[r2SCAN+U] Cu₅MnF₁₂ [C2/m, #12]: energy above the convex hull = 13 meV/atom, ρ_calc = 4.78 g/cc
[r2SCAN] KLiP₂O₆ [C2/c, #15]: effective mass of holes in a direction inclined at 15° to [101] = 21 m₀
[r2SCAN+rVV10] GaZrBr₇ [Pc, #7]: bulk elastic modulus = 10 GPa
[r2SCAN + spin-orbit coupling] NbFe4Ru [F-43m]: magnetic polarization J (spin only) = 1.64 T
[r2SCAN+rVV10] C18H18N8Pd [P-1]: energy above the convex hull = 184 meV/atom, energy of cohesion = 4.99 eV per atom, ρ_calc = 1.84 g/cc
[r2SCAN] V₁₂CrSn₃ [Pmmm, #47]: 3d-projected electron count per V site in the occupied bands = 4.0, occupied V 3d band center relative to the Fermi level = -1.53 eV, 3d-projected electron count per Cr site in the occupied bands = 5.1, occupied Cr 3d band center relative to the Fermi level = -1.91 eV, 5s-projected electron count per Sn site in the occupied bands = 1.3, occupied Sn 5s band center relative to the Fermi level = -8.63 eV
[r2SCAN+U] SrFeF₅ [P2₁/c, #14]: minimum Fe–F interatomic distance = 1.89 Å, minimum Sr–F interatomic distance = 2.45 Å
[r2SCAN] Hf₇Zr₃ [Immm, #71]: Hf 5d partial density of states at the Fermi level per eV per Hf atom = 0.94, Zr 4d partial density of states at the Fermi level per eV per Zr atom = 0.88